First-principles data

h-boron nitride [P6_3/mmc, no. 194], titanium substituting for boron by HSE06 => distance from the Ti atom to its nearest neighbour, N (charge +1) 1.80 Å, displacement of the Ti atom from the lattice site (charge +1) 0.96 Å, distance from the Ti atom to its nearest neighbour, N (charge 0) 1.88 Å, displacement of the Ti atom from the lattice site (charge 0) 1.13 Å, distance from the Ti atom to its nearest neighbour, N (charge -1) 1.93 Å, displacement of the Ti atom from the lattice site (charge -1) 1.26 Å
alpha-gallium(III) nitride, titanium interstitial by HSE06 => distance from the Ti atom to its nearest neighbour, N (charge +4) 1.89 Å, distance from the Ti atom to its nearest neighbour, N (charge +3) 1.83 Å, distance from the Ti atom to its nearest neighbour, N (charge +2) 2.09 Å, distance from the Ti atom to its nearest neighbour, N (charge +1) 2.14 Å